r2SCAN gives SrCa₂Au₄ in Immm, No. 71 a quadrupole coupling size (Ca) of 0.575 MHz and a highest NQR line (Ca) of 0.117 MHz.